First-principles data

At the DFT (r2SCAN) level, a (101) film of Hf5AlPb2 (about 7 Å thick, with Bi for the outermost Pb) shows a density of states within about 0.2 eV of the Fermi level of 0.841 states/eV per atom.
At the r²SCAN+D3(BJ)-ATM level, Nb4W5(1 0 0) (I4/mmm, No. 139) (4.8 Å slab) shows a density of states within about 0.2 eV of the Fermi level of 1.344 states/eV per atom.
According to hybrid DFT (HSE06), C14 MgIr2(10-10) (8.9 Å slab) has a density of states within about 0.2 eV of the Fermi level of 0.480 states/eV per atom.
According to hybrid DFT (HSE06), Sc2AgGa2(1 0 0) (P4/mbm, No. 127) (13.4 Å slab) has a density of states within about 0.2 eV of the Fermi level of 0.589 states/eV per atom.